According to DFT-PBEsol, MnZn3 in Pm-3m (remark: not the ground state) has a net magnetic moment μ of 0.60 Bohr magnetons per atom.